First-principles data

hexagonal francium arsenide (Fr$_{3}$As) [P6$_{3}$/mmc], neutral H interstitial defect, 24-atom cell | optB86b-vdW (remark: doubtful) | density of electronic states g(E) within roughly 0.4 eV on either side of the Fermi level: 0.948 states/eV per atom
C15 NbCr2 [Fd-3m] | TPSS | density of electronic states g(E) within roughly 0.4 eV on either side of the Fermi level: 1.123 states/eV per atom
tetragonal indium gold antimonide (InAu$_{2}$Sb) [P4/mmm], Sb-site Ge, 1 in 8 | r²SCAN+SOC | density of electronic states g(E) within roughly 0.4 eV on either side of the Fermi level: 0.403 states/eV per atom
NiCu5Al2 [P4/mmm] | BLYP | density of electronic states g(E) within roughly 0.4 eV on either side of the Fermi level: 0.363 states/eV per atom
Sc2PdAg [Fm-3m], neutral Ag vacancy, 32-atom cell | MS-B86bl | density of electronic states g(E) within roughly 0.4 eV on either side of the Fermi level: 0.739 states/eV per atom
monoclinic HfZr$_{2}$Se$_{2}$Te$_{4}$ [Cm] | LDA | density of electronic states g(E) within roughly 0.4 eV on either side of the Fermi level: 0.292 states/eV per atom
trigonal niobium germanide (NbGe$_{2}$) [P3$_{2}$12], Nb-site Mo, 1 in 9 | r2SCAN | density of electronic states g(E) within roughly 0.4 eV on either side of the Fermi level: 0.332 states/eV per atom
tetragonal intermetallic V$_{5}$Rh$_{4}$Pd [P4/mmm] | LAK | density of electronic states g(E) within roughly 0.4 eV on either side of the Fermi level: 0.983 states/eV per atom